With G0W0@ωB97X-D3(BJ)//ωB97X-D3(BJ), we obtain for gaseous SiHFCl (name: chlorofluorosilyl radical) (remark: not checked against measurements) a binding energy of occupied level 1 (counted from the highest, with levels of like energy grouped) of 9.5 eV, a binding energy of occupied level 2 (counted from the highest, with levels of like energy grouped) of 12.7 eV, a binding energy of occupied level 3 (counted from the highest, with levels of like energy grouped) of 13.0 eV, a binding energy of occupied level 4 (counted from the highest, with levels of like energy grouped) of 13.6 eV, a binding energy of occupied level 5 (counted from the highest, with levels of like energy grouped) of 14.0 eV and a binding energy of occupied level 6 (counted from the highest, with levels of like energy grouped) of 15.9 eV. With r2SCAN on r2SCAN+rVV10 geometries, we obtain for the adsorbed product of the step O-H* + SiH3(NiPr2) → O-SiH3* + HNiPr2 on hydroxyl-terminated wurtzite ZnO(0001) with bridging OH at a surface density of 5.6 nm⁻² (surface concentration Γ = 0.92 nm⁻²) (remark: the slab has an unscreened polarization field; the product may have lower forms) a shift of the vacuum level by the adsorbate (relative to the adsorbate-free surface) of 0.62 eV. Calculations on cubic SrTiO3 (Pm-3m) with Ge on 12.5% of the Ti sites (2.1×10²¹ cm⁻³) (periodic array of neutral dopants, at the undoped r2SCAN lattice, no spin-orbit coupling) with DFT-r2SCAN (remark: not checked against measurements) yield a shift of the valence band edge on doping (aligned at the host's cores) of 0.026 eV, a spectral weight kept by the valence band edge of 100 %, a share of the valence band edge on Ge of 0.0 %, a shift of the conduction band edge on doping (aligned at the host's cores) of 0.059 eV, a spectral weight kept by the conduction band edge of 67 % and a share of the conduction band edge on Ge of 0.0 %. With LAK on r2SCAN geometries, we obtain for a Ga atom (bonded to 6 O at 1.92 to 2.16 Å) in amorphous Ga2O3 (defect-free, melt-quenched sample 5) (remark: such values missed their lab check; a learned potential made the glass) a quadrupole coupling C_Q of ⁷¹Ga of 13.8 MHz.